## NbWSi4 (space group Amm2), +2.4% biaxial strain in the (010) plane
DFT-PBE results
volume per atom: 14.8 Å³ per atom

## A15 V3Ga (space group Pm-3n)
DFT-PBEsol results
DOS within ~0.2 eV of EF: 1.915 states/eV per atom
maximum local spin moment: 0.000 μB